Computed values

We ran LAK on r²SCAN geometries on an O atom (bonded to 1 In and 3 Zn at 1.94 to 2.16 Å) in InGaZnO4 quenched into the amorphous state at 270 K ps⁻¹ (quenched structure 8, no defects) (remark: such values missed their lab check; a learned potential made the glass) and found that its ¹⁷O quadrupole coupling C_Q (eQV_zz/h) is 3.14 MHz.